Simulation summary

Calculations on Sc5S7 (space group C2/m) with PBEsol yield an E_form of -1.98 eV per atom. With HSE06, we obtain for Y2O2(O2) (space group P-3m1) an E_form of -2.97 eV per atom.